When a neutral Hf vacancy defect in Al4 Hf1 Ta1 [F-43m] (48 atoms per supercell) is calculated with r2SCAN meta-GGA, the average DOS within approximately ±0.4 eV of the Fermi level is 0.380 states/eV per atom.